rev-vdW-DF2 predicts that ordered TiVS$_{0.5}$Se$_{3.5}$ (P3m1) has a cell volume per atom of 20.6 Å³/atom.
PET-OMat-S (machine-learned potential) predicts that Ba$_2$BiBr (R$\bar{3}$m) (ε$_{biax}$ = -3% in the (0001) plane) has a cell volume per atom of 43.6 Å³/atom.
EAM (force field) gives CoPt$_3$Ni$_4$ (Imm2) (ε$_{biax}$ = +2% in the (100) plane) a cell volume per atom of 12.2 Å³/atom.
DFT-PBEsol predicts that TiZnAu (I4mm) has a cell volume per atom of 15.7 Å³/atom.
r²SCAN+D3(BJ) predicts that TlGaSSe (P63mc) has a cell volume per atom of 25.7 Å³/atom.
DFT-r2SCAN gives WTeO$_6$ (Cmmm) (ε$_{biax}$ = +1.6% in the (100) plane) a cell volume per atom of 15.0 Å³/atom.
DFT-PBEsol gives In$_2$SnS (Pmm2) a cell volume per atom of 30.6 Å³/atom.
DFT-r2SCAN gives Zr$_4$TaN$_4$ (I4/m) (ε$_{biax}$ = +2% in the (001) plane) a cell volume per atom of 13.4 Å³/atom.